Calculations on monoclinic La6Ge3TeS2 (No. 12) with r2SCAN+rVV10 yield an interband contribution to ε_2 at 3 eV of 8.4 and an interband contribution to ε_2 at 5 eV of 8.1.

With r2SCAN+rVV10, we obtain for triclinic C11H14O3 (No. 1) an average Bader volume per C atom of 8.1 Å3, an average Bader volume per H atom of 6.5 Å3 and an average Bader volume per O atom of 15.1 Å3.

With r²SCAN, we obtain for cubic TbBe13 (No. 226) a Re(ε) at 633 nm of 3.4 and an imaginary part of the dielectric constant at a wavelength of 633 nm of 17.

With HSE06, we obtain for Cs2MoI5Br (I4mm) a calculated electronic band gap of 0.0 eV.

With r²SCAN, we obtain for cubic TiMnRhGe (No. 216) a pressure coefficient of the band gap dE_g/dP of 6.0 meV/GPa, a calculated ∂E_g/∂(ln V) of -1.33 eV, a calculated direct band gap deformation potential ∂E_g,dir/∂ln V of -0.62 eV and an incompressibility K of 223 GPa.

Calculations on hexagonal ScHfSnC (No. 186) with r²SCAN yield an EFG V_zz (Sc) of 1.26 ×10²¹ V/m², an asymmetry parameter of the electric field gradient at Sc of 0.00, an absolute value of the nuclear quadrupole coupling constant of scandium of 6.72 MHz, a highest zero-field quadrupole resonance frequency of the Sc nuclei of 1.44 MHz, an EFG V_zz (Hf) of 10.3 ×10²¹ V/m² and an asymmetry parameter of the electric field gradient at Hf of 0.00.

With r²SCAN, we obtain for LaNiRuB2 (I-4m2) a resistivity–mean free path product along the worst axis of 20.2 ×10⁻¹⁶ Ω m².

Calculations on iridium-193 Mössbauer spectra of tetragonal MgIr2Sn (No. 123) with r²SCAN yield an Ir Mössbauer shift δ (w.r.t. Ir metal) of -0.90 mm/s.